MnAsO4 [P21/c] by r2SCAN+U -> magnetic moment 0.67 μ_B/atom
rhombohedral InGd3O6 [R-3] by HSE06 -> magnetic moment 0.00 μ_B/atom
hexagonal CoRe3 [P6_3/mmc] by r2SCAN -> magnetic moment 0.17 μ_B/atom
orthorhombic La3As2S [Immm] by r2SCAN -> magnetic moment 0.00 μ_B/atom
orthorhombic SnNiNa [Pnma] by r2SCAN -> magnetic moment 0.00 μ_B/atom
orthorhombic ZnCu2GeSe2S2 [Pmn2_1] by r2SCAN -> magnetic moment 0.00 μ_B/atom
Li4ScF7 [F-43m] by r2SCAN -> magnetic moment 0.00 μ_B/atom
zircon-type VYO4 by r2SCAN -> magnetic moment 0.00 μ_B/atom
orthorhombic FeKF4 [Cmcm] by r2SCAN+U -> magnetic moment 0.00 μ_B/atom
ferroelectric RbH2PO4 [Fdd2] by r2SCAN -> magnetic moment 0.00 μ_B/atom
CsI [Fm-3m] by r2SCAN+rVV10 -> magnetic moment 0.00 μ_B/atom
Chevrel-phase Mo6YS8 by r2SCAN -> magnetic moment 0.00 μ_B/atom
orthorhombic Fe3O4 [Cmcm] by r2SCAN+U -> magnetic moment 0.00 μ_B/atom [observed: Fe3O4 (magnetite, Fd-3m): saturation moment per atom = 0.583 μB (saturation moment per formula unit)]
tetragonal Al6Fe5 [I4/mmm] by r2SCAN -> magnetic moment 0.00 μ_B/atom
orthorhombic ZnSrO2 [Pnma] by r2SCANh -> magnetic moment 0.00 μ_B/atom
beta-Al2Ca3N4 by r2SCAN -> magnetic moment 0.00 μ_B/atom